DFT results

At the r2SCAN level, the (10-10) surface of Sc4Pd2AgIn (R-3m) (5.5 Å film) shows an avg. NN distance rNN of 2.714 Å, a geometric slab thickness excluding atomic radii of 4.760 Å and a closest atom–atom distance of 2.531 Å.